Simulation summary

Task: estimate the r²SCAN+rVV10 result for In$_4$Bi$_2$SeS (F222) (remark: doubtful: it includes the strain energy of another functional's geometry).
Answer: E$_{mix}$ (ref. In$_2$BiSe and In$_2$BiS, both I41/amd) 1.896 meV atom⁻¹

Q: What does BEEF-vdW give for In$_8$Bi$_4$Se$_3$S (C222) (remark: doubtful: it includes the strain energy of another functional's geometry)?
A: The E$_{mix}$ (ref. In$_2$BiSe and In$_2$BiS, both I41/amd) is 1.447 meV atom⁻¹.